Computed values

Sc2 Se1 (Cmcm, No. 63)
functional: r²SCAN
n(Sc 3d) per atom summed over filled states: 1.8
Sc 3d-band center vs. E_F (occupied states): -1.45 eV
n(Se 4p) per atom summed over filled states: 4.8
Se 4p-band center vs. E_F (occupied states): -4.54 eV

Cs1 O6 Ru1 Te1 (Imma, No. 74)
functional: r²SCAN
electron band mass: 2.60 m_e

Au1 Sb2 Sn3 (Immm, No. 71)
functional: r2SCAN+rVV10
mean Bader effective charge Q_B of Au: -0.64 e
mean Bader effective charge Q_B of Sn: 0.40 e
mean Bader effective charge Q_B of Sb: -0.28 e

Au1 C2 Sb1 Zr4 (P6̄m2, No. 187)
functional: r²SCAN
average atomic basin volume of zirconium from Bader analysis: 13.7 Å^3
average atomic basin volume of gold from Bader analysis: 27.0 Å^3
average atomic basin volume of carbon from Bader analysis: 15.1 Å^3
average atomic basin volume of antimony from Bader analysis: 28.2 Å^3

Bi4 Eu1 Hg2 Yb1 (I4mm, No. 107)
functional: r2SCAN+rVV10
PDOS(E_F) of europium 5d orbitals per eV per atom of Eu: 0.26
PDOS(E_F) of europium 4f orbitals per eV per atom of Eu: 0.39
PDOS(E_F) of ytterbium 5d orbitals per eV per atom of Yb: 0.26
PDOS(E_F) of ytterbium 4f orbitals per eV per atom of Yb: 0.52
PDOS(E_F) of mercury 5d orbitals per eV per atom of Hg: 0.015
PDOS(E_F) of bismuth 6s orbitals per eV per atom of Bi: 0.025

PdAuSe2 (R-3m)
functional: r²SCAN
E_f: -0.2 eV/atom

B1 H4 Na1 (P4₂/nmc, No. 137)
functional: r2SCAN shifted to the HSE06 gap
static refractive index n(0): 1.57
high-frequency relative permittivity: 2.45
index of refraction n for 589 nm light: 1.58
long-wavelength Δn: 0.010
birefringence at a wavelength of 589 nm: 0.011
V_d: 48
experiment: B1 H4 Na1 (Fm-3m): refractive index = 1.547 (at 589 nm)

K1 O14 P4 V2 (P1̄, No. 2)
functional: r2SCAN+U
n(K 3p) per atom summed over filled states: 6.0
K 3p-band center vs. E_F (occupied states): -12.65 eV
n(V 3d) per atom summed over filled states: 2.9
V 3d-band center vs. E_F (occupied states): -3.36 eV
n(P 3p) per atom summed over filled states: 1.1
P 3p-band center vs. E_F (occupied states): -7.05 eV